Ca₄Rh₂Au₂CN (I4/mmm) was studied in GGA-PBEsol, where its E_f equals -0.59 eV atom⁻¹.

Within GGA-PBEsol, Co4CuAl5 (P4/mmm) is found to have an E_f of -0.54 eV atom⁻¹.

ordered Ta₀.₅Nb₀.₅W (Pmmm) was studied in SevenNet-0 (machine-learned potential), where its E_f equals -0.15 eV atom⁻¹.

Within r²SCAN+rVV10, C₅₂H₄₆Se₄ (P1̄) is found to have an E_f of 0.02 eV atom⁻¹.

SrAu3Ga (P4/nmm) was studied in GGA-PBEsol, where its E_f equals -0.55 eV atom⁻¹.

Ba₃Ca₂Nb₄O₁₅ (P3m1) was studied in r²SCAN, where its E_f equals -3.20 eV atom⁻¹.

TiNiZn₄Cd₂ (P4/mmm) was studied in MACE-MPA-0 (machine-learned potential) (remark: doubtful: it relaxed to a cell whose proportions differ from the given one's by over 8%), where its E_f equals -0.02 eV atom⁻¹.

Within HSE, ZrTaNb (P3m1) (remark: doubtful: it includes the strain energy of another functional's geometry) is found to have an E_f of 0.11 eV atom⁻¹.

GdY₃Sc₄O₁₂ (Pm) was studied in GGA-PBEsol, where its E_f equals -3.63 eV atom⁻¹.

Within GAM, FeRhNi₆ (Fmmm) (remark: doubtful: it includes the strain energy of another functional's geometry) is found to have an E_f of -0.02 eV atom⁻¹.

Within GGA-PBEsol, ordered Ga₀.₅Al₀.₅S (I4/mcm) is found to have an E_f of -0.74 eV atom⁻¹.

Within r²SCAN, Na₂FeRuO₆ (R3̄) (remark: doubtful: it includes the strain energy of another functional's geometry) is found to have an E_f of -1.33 eV atom⁻¹.

TiMo₅ (Cmmm) was studied in HSE, where its E_f equals -0.11 eV atom⁻¹.

Ti₃MoCoAl₅ (P4mm) was studied in r²SCAN, where its E_f equals -0.39 eV atom⁻¹.

Within HSE, SrCd₂H₆ (C2/m) is found to have an E_f of -0.01 eV atom⁻¹.

Within HSE, WCuNi₆ (P4/mmm) is found to have an E_f of 0.09 eV atom⁻¹.